Simulation summary

| formula | symmetry | system | method | remark | result |
|---|---|---|---|---|---|
| Ge₂S₃H₂ | R3̄, no. 148 | - | SevenNet-l3i5+D3(BJ) (machine-learned potential) | doubtful: it relaxed to a cell whose proportions differ from the given one's by over 8% | volume 19.8 Å³ per atom |
| SnAg₂SbBi₂ | Cm, no. 8 | - | AM05 | doubtful: it includes the strain energy of another functional's geometry | energy of formation 0.05 eV per atom |
| Fe₂Sr₂CP₂ | C2/m, no. 12 | - | DFT-PBEsol | - | energy of formation -0.68 eV per atom |
| V2CrRh5 | Imm2 | - | DFT-PBEsol | - | volume 13.0 Å³ per atom |
| Cd₂As₂O₇ | P1̄, no. 2 | in the Mg₂As₂O₇ lattice | DFT-r2SCAN | - | mean electron mass 0.32 electron masses |
| In₂AgNi₂Pd | Cmmm, no. 65 | - | DFT-r2SCAN | - | density of states within about 0.2 eV of the Fermi level 0.550 states/eV per atom |
| CuLa₄O₇ | C2/m, no. 12 | at p = 10 GPa | DFT-r2SCAN | - | volume 14.1 Å³ per atom |
| A15 Cr₃Ge | - | - | AM05 | - | reflectance at 589 nm 67.52 %; refractive index at 589 nm 4.057; extinction coefficient at 589 nm 4.938; refractive index at 193 nm 1.893; extinction coefficient at 193 nm 2.189 |
| Y₃SiN | Pm3̄m, no. 221 | - | DFT-PBEsol | doubtful: two programs disagree under PBEsol | volume 20.1 Å³ per atom |
| NiRb₃O₂ | P4₂/mnm, no. 136 | uniaxial strain ε = +0.75% along [110] | DFT-r2SCAN | - | lattice constant a 6.322 Å; lattice constant c 7.242 Å; density 3.983 g/cm³; mean distance to the nearest neighbour 2.303 Å; shortest distance from O to its first shell of neighbours 1.759 Å; longest distance from O to its first shell of neighbours 1.760 Å |
| C32H22CuN8O4S4 | P1 | at 4 GPa | LDA+U | - | largest spin moment on one atom 0.000 μB |
| Sn₂S₃Se | - | two-dimensional crystal | DFT-PBEsol | - | mean electron mass 0.35 electron masses |